Q: What does DD-RSH-CAM+SOC give for BiSrS2Cl [C2/m]?
A: The calculated smallest direct gap is 2.914 eV.

Q: What does GGA-PBEsol give for Al3CuMo4 [P3m1] (at the lattice parameters of Ti4CuAl3)?
A: The density of states within about 0.2 eV of the Fermi level is 0.868 states/eV per atom.

Q: What does GGA-PBEsol give for ZnCu2GeTe4 [I-4] (+2% uniaxial deformation along [100], cell otherwise fixed)?
A: The energy relative to the unstrained cell is 2.525 meV/atom and the uniaxial stress, positive in tension is 1.513 GPa.

Q: What does GW (G0W0 from HSE06) give for gallium niobate [I-4] (-1% uniaxial deformation along [110])?
A: The calculated smallest direct gap is 7.558 eV.

Task: estimate the PET-OMat-S (machine-learned potential) result for IrYP [P-62m].
Answer: shear modulus (Hill average) 60.31 GPa, Young's modulus (Hill average) 160.0 GPa, elastic constant C11 235.3 GPa, elastic constant C12 103.6 GPa, elastic constant C13 121.4 GPa and elastic constant C33 222.6 GPa

Q: What does GGA-PBEsol give for InB4N5 [Imm2]?
A: The volume is 7.3 Å³/atom.

Q: What does PET-OMat-S (machine-learned potential) give for CdHgZnS3 [Pmm2]?
A: The bulk modulus is 56 GPa.

Q: What does DD-r2SCANH give for ZnMg4S2TeSe2 [Cm]?
A: The calculated band gap is 3.40 eV.

Q: What does r2SCAN meta-GGA give for Nb3TaB4 [Cm]?
A: The lattice constant a is 6.586 Å, the lattice constant b is 6.327 Å, the lattice constant c is 4.665 Å, the density is 9.183 g/cm³, the mean distance to the nearest neighbour is 2.144 Å and the β of the conventional cell is 110.7 °.

Task: estimate the DFT-LDA result for Pb5SrSi2Cl4 [C2/m].
Answer: density of states within about 0.4 eV of the Fermi level 0.230 states/eV per atom

Q: What does r2SCAN meta-GGA give for Hg6SSe2Te3 [P3m1] (at the lattice parameters of Cd6SSe2Te3)?
A: The mean distance to the nearest neighbour is 2.690 Å and the mean distance from the Hg site to its 4 nearest neighbours is 2.734 Å.

Task: estimate the GGA-PBEsol result for AlRbCl6 [P1].
Answer: calculated band gap 2.83 eV

Q: What does PBEsol+DMFT give for AlV6Ge [Pm-3]?
A: The largest lasting moment of a d shell in the paramagnet is 0.415 μB, the largest instantaneous moment of a d shell is 1.917 μB and the mass enhancement of the quasiparticles is 1.377.

Task: estimate the rVV10 result for V3S2 [I4/mmm] (at 3 GPa) (remark: without LO-TO splitting).
Answer: highest zone-center phonon frequency 398 cm-1

Q: What does GW (G0W0 from LDA) give for MgCa2S3 [P-3m1]?
A: The calculated band gap is 4.35 eV.

Task: estimate the vdW-DF-cx result for sodium azide [I4/mcm].
Answer: elastic Debye temperature 412.4 K

Q: What does GGA-PBEsol give for Ag2CuMg4 [R-3m]?
A: The calculated band gap is 0.00 eV.

Q: What does MACE-MPA-0 (machine-learned potential) give for MgScSi2 [P4/mmm]?
A: The lowest optical phonon at the zone centre (negative if imaginary) is 89.90 cm⁻¹.

Q: What does HSE06 hybrid DFT give for Al3P2Sb [I-4m2] (at the lattice parameters of Al3P2As)?
A: The calculated smallest direct gap is 1.782 eV.

Q: What does PET-OMat-S (machine-learned potential) give for Al2Mn [P4/mmm]?
A: The formation energy is -0.22 eV/atom.

Q: What does r2SCAN meta-GGA give for Al4Sb3As [R-3m] (P = 3 GPa)?
A: The lattice constant a is 3.853 Å, the lattice constant c is 39.72 Å, the density is 5.348 g/cm³, the mean distance to the nearest neighbour is 2.735 Å, the shortest distance from Al to its first shell of neighbours is 2.637 Å and the longest distance from Al to its first shell of neighbours is 2.856 Å.

Q: What does GGA-PBEsol give for LuSb2O4Cl [P4/mmm] (+2.4% (100) biaxial strain, out-of-plane dimension fixed)?
A: The energy relative to the unstrained cell is 9.341 meV/atom and the mean in-plane stress, positive in tension is 3.919 GPa.

Q: What does PET-OMAD-S+D3(BJ) (machine-learned potential) give for HgNa2O2 [I4/mmm] (-1.5% uniaxial deformation along [100], cell otherwise fixed)?
A: The energy relative to the unstrained cell is 0.839 meV/atom and the uniaxial stress, positive in tension is -1.246 GPa.

Q: What does DD-r2SCANH+SOC give for ZnNaRbS2 [C2/c]?
A: The calculated smallest direct gap is 4.540 eV.